Calculated properties

| Formula | Space group | Case | Theory | Softest optical mode frequency at q = 0 (negative if unstable) [cm^-1] |
|---|---|---|---|---|
| 2H-CuAlO2 | P63/mmc | +0.8% biaxial strain in the (10-10) plane | MACE-MPA-0 (machine-learned potential) | 76.57 |